Crystal & Space group & Case & Theory & Remark & Result \\
\hline
HfO2 & Pca21 & Sc on Hf's site next to a vacancy of O, charge +2, spin 1/2, on the O site with 3 Hf at a mean 2.10 Å, about C1 symmetry, nucleus: O with 2 Hf at 2.06 to 2.18 Å and 1 Sc at 2.09 Å, 2.73 Å from the atom with the most spin & hybrid DFT (HSE06) & the electron may be partly the host's own; the sign means little, as η is near 1 & quadrupolar coupling constant χ of oxygen-17 -1.15 MHz; ηQ 0.98 \\
rutile TiO2 & P42/mnm, no. 136 & (H_{i}–H_{i}) defect complex, charge 0, spin 1, about C1 symmetry, nucleus: O with 3 Ti at 1.87 to 2.03 Å, 7.12 Å from the atom with the most spin & PBEsol on HSE06 geometries & the sign means little, as η is near 1 & quadrupolar coupling constant χ of oxygen-17 1.05 MHz \\
alpha-quartz SiO2 & P3221 & As on Si's site next to Sn on Si's site, charge 0, spin 1/2, about C1 symmetry, nucleus: O with 1 Si at 1.63 Å and 1 As at 1.83 Å, 1.83 Å from the atom with the most spin & r2SCAN on HSE06 geometries & this charge is never the stable one & quadrupolar coupling constant χ of oxygen-17 -5.94 MHz; net spin within the atom's Voronoi cell 0.221 electrons \\
rock salt MgO & - & (B_{Mg}–B_{Mg}) defect complex, charge +1, spin 1/2, about C2 symmetry, nucleus: O with 1 B at 1.49 Å and 5 Mg at 2.10 to 2.38 Å, 1.49 Å from the atom with the most spin, mean of 2 alike & r2SCAN on HSE06 geometries & this charge is never the stable one & quadrupolar coupling constant χ of oxygen-17 -4.40 MHz; net spin within the atom's Voronoi cell 0.054 electrons \\
ordered Hf0.5Zr0.5O2 & Pc, no. 7 & (C_{O}–Ta_{Hf}) defect complex, polar orthorhombic phase, Hf and Zr in alternate (001) planes, charge 0, spin 1/2, on the O site with 2 Hf and 1 Zr at a mean 2.11 Å, about C1 symmetry, nucleus: O with 2 Hf at 2.05 to 2.15 Å and 1 Zr at 2.14 Å, 2.72 Å from the atom with the most spin & r2SCAN on HSE06 geometries & this charge is never the stable one & quadrupolar coupling constant χ of oxygen-17 1.53 MHz; net spin within the atom's Voronoi cell 0.042 electrons \\
hafnon (HfSiO4) & - & (Al_{Si}–Si_{Hf}) defect complex, charge 0, spin 1/2, about C1 symmetry, nucleus: O with 1 Si at 1.63 Å and 2 Hf at 2.13 to 2.24 Å, 4.92 Å from the atom with the most spin & PBEsol on HSE06 geometries & a lower, rearranged state exists; the sign means little, as η is near 1 & quadrupolar coupling constant χ of oxygen-17 -2.44 MHz \\
α-Al2O3 & R-3c & interstitial Pt, charge +1, spin 1/2, about C1 symmetry, nucleus: O with 4 Al at 1.86 to 1.99 Å, 2.48 Å from the atom with the most spin & r2SCAN on HSE06 geometries & - & quadrupolar coupling constant χ of oxygen-17 2.91 MHz; net spin within the atom's Voronoi cell -0.010 electrons \\
cubic Y2O3 & - & (N_{O}–Va_{Y}) defect complex, charge -3, spin 1/2, on the Y site with 6 O at a mean 2.28 Å, about C1 symmetry, nucleus: O with 4 Y at 2.22 to 2.38 Å, 2.89 Å from the atom with the most spin & r2SCAN on HSE06 geometries & - & quadrupolar coupling constant χ of oxygen-17 -1.09 MHz; net spin within the atom's Voronoi cell 0.024 electrons \\
zircon-type ZrSiO4 & - & (N_{O}–N_{O}) defect complex, charge -1, spin 1/2, about C1 symmetry, nucleus: O with 1 Si at 1.62 Å and 2 Zr at 2.21 to 2.24 Å, 2.87 Å from the atom with the most spin & r2SCAN on HSE06 geometries & this charge is never the stable one; the sign means little, as η is near 1 & quadrupolar coupling constant χ of oxygen-17 2.35 MHz \\
monoclinic ZrO2 & P21/c, no. 14 & (F_{O}–Ga_{Zr}) defect complex, charge +1, spin 1/2, on the O site with 3 Zr at a mean 2.09 Å, about C1 symmetry, nucleus: O with 3 Zr at 2.04 to 2.19 Å, 2.8 Å from the atom with the most spin & DD-PBE0 on HSE06 geometries & a lower, rearranged state exists; the sign means little, as η is near 1 & quadrupolar coupling constant χ of oxygen-17 0.99 MHz \\
rutile SnO2 & P42/mnm, no. 136 & Zn_{Sn}, charge 0, spin 1, about C2v symmetry, nucleus: O with 2 Sn at 2.14 to 2.16 Å and 1 Zn at 2.32 Å, with the most spin, mean of 2 alike & r2SCAN on HSE06 geometries & a lower, rearranged state exists & quadrupolar coupling constant χ of oxygen-17 -12.1 MHz; net spin within the atom's Voronoi cell 0.826 electrons \\
zincite (ZnO) & - & (N_{O}–S_{O}) defect complex, charge 0, spin 1/2, about Cs symmetry, nucleus: O with 4 Zn at 1.97 to 1.99 Å, 3.13 Å from the atom with the most spin, mean of 2 alike & r2SCAN on HSE06 geometries & - & quadrupolar coupling constant χ of oxygen-17 -0.22 MHz; net spin within the atom's Voronoi cell 0.031 electrons \\